| Crystal | System | Theory | Remark | Core-level Co 2p3/2 binding-energy shift (relative to Co bonded to 7 C in gaseous CoCp(CO)2, after adding the adsorbate-free surface's work function) [eV] | Initial-state part of the Co 2p3/2 shift (relative to Co bonded to 7 C in gaseous CoCp(CO)2, after adding the adsorbate-free surface's work function) [eV] | Final-state (screening) part of the Co 2p3/2 shift (relative to Co bonded to 7 C in gaseous CoCp(CO)2, after adding the adsorbate-free surface's work function) [eV] |
|---|---|---|---|---|---|---|
| bare (0001)-oriented cobalt surface | Co atom (bonded to 2 C, and to 4 Co of the surface) of intact adsorbed CoCp2, adsorption density 1.19 nm⁻² | r2SCAN ΔSCF on r2SCAN+rVV10 geometries | not checked against measurements; partly dissociated, with a bond stretched by over 18%; at best metastable, as a reacted form is lower; about the mean of a spin-split line; less sure for a transition metal in a compound | -3.51 | 0.34 | -3.85 |